At the DFT-HSE06 level, the (Mg$_{\mathrm{Hf}}$–W$_{\mathrm{Hf}}$) defect complex in monoclinic hafnia (space group P2$_1$/c) (charge -2, spin 1, about C1 symmetry, nucleus: Hf with 7 O at 2.06 to 2.25 Å, 3.41 Å from the atom with the most spin) (remark: hardly checked against measurements for such a metal; the isotropic part lacks core polarization) shows an isotropic ¹⁷⁷Hf hyperfine coupling a of 7.93 MHz and an axial ¹⁷⁷Hf hyperfine coupling b (A∥ = a + 2b) of -0.24 MHz.